compound & symmetry & system & method & remark & net μ_spin per cell [μB] & highest spin magnetic moment among all atomic sites [μB] \\
\hline
Al6PAs5 & C222 & neutral Al vacancy (next to 4 As), 48-atom cell & DFT-LDA & doubtful: the moment doesn't fit the electron count, so bands are partly filled on this k-mesh & 0.750 & 0.119 \\
IrMgRbCl6 & P312 & neutral fluorine interstitial (F_i), 27-site supercell & r2SCAN+rVV10 & - & 1 & 0.285 \\
monoclinic HfO2 & - & substitutional indium on the hafnium site (In_Hf), 1 in every 8 substituted & r²SCAN & - & 1 & 0.186 \\
AlCuSTe & Cc & substitutional arsenic on the tellurium site (As_Te), 1 in every 10 substituted & r²SCAN & doubtful: the moment doesn't fit the electron count, so bands are partly filled on this k-mesh & 0.889 & 0.137 \\
TiSrO3 & Imma & substitutional nitrogen on the oxygen site (N_O) (5-fold site), N doping level: 16.7% & PBEsol+U & - & 0.997 & 0.490 \\
Al3CuNiCo & P4mm & substitutional iron on the nickel site (Fe_Ni), 1 in every 4 substituted & r²SCAN & doubtful: two programs disagree under PBEsol & 3.439 & 1.409 \\
SnTiBa2O6 & Fm-3m & substitutional aluminum on the tin site (Al_Sn), 1 in every 4 substituted & MGGAC & doubtful & 0.331 & 0.025 \\
2H-ZnS & - & substitutional iridium on the zinc site (Ir_Zn), 1 in every 18 substituted & r²SCAN & - & 3 & 1.550 \\